Calculations on the (N_C–Fᵢ) defect complex in 4H-silicon carbide in P6₃mc (4H polytype, charge +1, spin 1/2, on the quasi-cubic site of C, about Cs symmetry, nucleus: C with 4 Si at 1.87 to 1.89 Å, 4.31 Å from the atom with the most spin) with r2SCAN on HSE06 geometries (remark: this charge is never the stable one; in a test radical the isotropic part was over 25% off the all-electron value) yield an isotropic ¹³C hyperfine coupling constant of 4.09 MHz and a ¹³C anisotropic hyperfine parameter b (A∥ = a + 2b) of 0.42 MHz.